DFT results

1. wurtzite ZnO in P63mc, Cu on Zn's site, charge +1, spin 1, about C1 symmetry, nucleus: Zn with 4 O at 1.95 to 2.04 Å, 3.27 Å from the atom with the most spin: HSE06 (remark: the isotropic part lacks core polarization) a_iso(⁶⁷Zn) -3.85 MHz, axial hyperfine parameter b(⁶⁷Zn) (where A∥ = a + 2b) -0.49 MHz
2. InGaZnO4 in P2/m, Pt on Ga's site, Ga and Zn ordered in rows, charge +2, spin 1/2, about C1 symmetry, nucleus: Zn with 4 O at 1.94 to 2.10 Å, 3.51 Å from the atom with the most spin: DD-PBE0 on HSE06 geometries (remark: the isotropic part lacks core polarization) a_iso(⁶⁷Zn) -2.38 MHz, axial hyperfine parameter b(⁶⁷Zn) (where A∥ = a + 2b) 1.62 MHz